Calculated properties

[r2SCAN meta-GGA] RhSb3 in Im-3: G-modulus = 60 GPa, E = 149 GPa
[HSE06 hybrid DFT] ZrAgCsTe3 in Cmcm: calculated direct gap Eg^dir = 0.25 eV, calculated band gap with SOC = 0.05 eV
[r2SCAN meta-GGA] Zn3Au2Ba(2 0 1) surface in C2/m: surface formation energy = 0.66 J/m2
[DFT (PBEsol)] Nb5Si3B in P6_3/mcm: mass per unit volume = 7.11 g/cm^3, formation energy with respect to competing phases = -7 meV per atom, electronic DOS g(EF) = 0.49 per eV per atom